{"formula": "H2 adsorbed on the Mo(110) surface with 2.3 preadsorbed acetylacetonate ligands per nm²", "case": "1.75 nm² cell, acac: acetylacetonate", "xc": "optB88-vdW//rev-vdW-DF2", "remark": "the same calculation in rev-vdW-DF2 missed its lab check on clean surfaces; it may split as it lands; the layer has a lower arrangement that the search missed; the clean surface's cell may differ in width", "change in E_ads with respect to the pristine surface (positive = less strongly bound) [eV]": 0.13}
{"formula": "CH2OH adsorbed on the Rh(111) surface with 1.9 preadsorbed Cp ligands per nm²", "case": "cell cross-section 1.57 nm^2", "xc": "r²SCAN+rVV10//rev-vdW-DF2", "remark": "the same calculation in rev-vdW-DF2 missed its lab check on clean surfaces; the slab's lower magnetic state isn't used; the clean surface's cell may differ in width", "change in E_ads with respect to the pristine surface (positive = less strongly bound) [eV]": 0.14}
{"formula": "H2 adsorbed on the (0001) surface of Ru precovered with 3.1 Me-amd per nm²", "case": "1.59 nm² cell, Me-amd: N,N'-dimethylacetamidinate", "xc": "r²SCAN+rVV10//rev-vdW-DF2", "remark": "the same calculation in rev-vdW-DF2 missed its lab check on clean surfaces; an adsorbed state may be short-lived; it may split as it lands; the clean surface's cell may differ in width", "change in E_ads with respect to the pristine surface (positive = less strongly bound) [eV]": 0.19}
{"formula": "CH3OH adsorbate on Ir(111) with an existing adlayer of 1.9 C5H4Me per nm²", "case": "cell cross-section 1.61 nm^2", "xc": "RPBE//rev-vdW-DF2", "remark": "the same calculation in rev-vdW-DF2 missed its lab check on clean surfaces; the clean surface's cell may differ in width; it binds differently on the clean surface", "change in E_ads with respect to the pristine surface (positive = less strongly bound) [eV]": 0.02}